Q: What does PBEsol give for α-BeCl2 in Ibam?
A: The hole mass (harmonic mean over directions) is 2.975 m_e.

Task: estimate the PBE result for GeHf3O8 in Pmmm.
Answer: hole mass (harmonic mean over directions) 2.126 m_e

Task: estimate the LDA result for Si2N2O in Cmc21 (-2.4% uniaxial strain along [100]) (remark: doubtful).
Answer: hole mass (harmonic mean over directions) 3.140 m_e

Q: What does PBEsol give for IGZO in R3m, No. 160 (-1.5% uniaxial strain along [0001]) (remark: doubtful)?
A: The hole mass (harmonic mean over directions) is 1.024 m_e.

Task: estimate the WC result for PbCdSeTe in P3m1, No. 156.
Answer: hole mass (harmonic mean over directions) 0.371 m_e

Task: estimate the r2SCAN+D3(BJ) result for TiWO5 in I4mm, No. 107 (on the lattice of SnWO5) (remark: doubtful).
Answer: hole mass (harmonic mean over directions) 1.554 m_e

Task: estimate the PBE result for C-type scandium(III) oxide (+2.25% shear strain between [001] and [110]).
Answer: hole mass (harmonic mean over directions) 1.658 m_e, energy relative to the unstrained cell 1.585 meV/atom and shear stress 1.895 GPa

Task: estimate the PBE result for HgZn3S4 in P3m1, No. 156 (+0.75% biaxial strain in the (0001) plane).
Answer: hole mass (harmonic mean over directions) 0.407 m_e, energy relative to the unstrained cell 0.810 meV/atom and mean in-plane stress, positive in tension 0.873 GPa

Q: What does PBEsol give for Sr2BN2Br in R-3m, No. 166 (remark: doubtful)?
A: The hole mass (harmonic mean over directions) is 3.215 m_e.

Q: What does PBE give for KLiHI in P4mm, No. 99 (remark: doubtful)?
A: The hole mass (harmonic mean over directions) is 0.706 m_e.

Task: estimate the r2SCAN result for RbKTe3 in Cmc2_1, No. 36.
Answer: hole mass (harmonic mean over directions) 0.913 m_e

Q: What does PBEsol+D3(BJ) give for In2SeS in P-3m1 (+0.5% biaxial strain in the (0001) plane)?
A: The hole mass (harmonic mean over directions) is 0.148 m_e, the energy relative to the unstrained cell is 0.630 meV/atom and the mean in-plane stress, positive in tension is 0.415 GPa.

Task: estimate the PBE result for HfSiC2 in P6_3mc, No. 186 (remark: doubtful).
Answer: hole mass (harmonic mean over directions) 1.161 m_e

Task: estimate the LDA result for titanium orthosilicate in I-4, No. 82.
Answer: hole mass (harmonic mean over directions) 1.619 m_e

Task: estimate the r2SCAN result for arsenic(III) iodide in R-3, No. 148 (at 2 GPa).
Answer: hole mass (harmonic mean over directions) 0.776 m_e

Q: What does MS2 give for lithium tetrafluoroaluminate in Cmmm, No. 65?
A: The hole mass (harmonic mean over directions) is 3.295 m_e.

Q: What does PBEsol give for SrCaTi2O6 in I-42m (-4.5% biaxial strain in the (001) plane, other dimensions held)?
A: The hole mass (harmonic mean over directions) is 0.796 m_e, the energy relative to the unstrained cell is 65.13 meV/atom and the mean in-plane stress, positive in tension is -22.34 GPa.

Task: estimate the PBE result for orthorhombic perovskite sodium zinc fluoride (remark: doubtful).
Answer: hole mass (harmonic mean over directions) 1.588 m_e

Q: What does r2SCAN give for Hf4Ti2SiGeO16 in P-4m2, No. 115?
A: The hole mass (harmonic mean over directions) is 5.424 m_e.

Task: estimate the PBEsol result for lanthanum tantalate in P-4m2, No. 115.
Answer: hole mass (harmonic mean over directions) 3.545 m_e

Task: estimate the PBE+D3(BJ) result for SnMgO2 in P2_1/m, No. 11.
Answer: hole mass (harmonic mean over directions) 1.115 m_e

Q: What does PBEsol give for BaLa2ZrO6 in P2_1/c, No. 14 (-3% uniaxial strain along [010], other dimensions held) (remark: doubtful)?
A: The hole mass (harmonic mean over directions) is 2.774 m_e.

Task: estimate the PBE+D3(BJ) result for BiSbS3 in P21/m (remark: doubtful).
Answer: hole mass (harmonic mean over directions) 0.393 m_e

Q: What does PBEsol give for YAlN2 in P3m1 (-0.8% biaxial strain in the (0001) plane)?
A: The hole mass (harmonic mean over directions) is 1.502 m_e, the energy relative to the unstrained cell is 1.087 meV/atom and the mean in-plane stress, positive in tension is -1.360 GPa.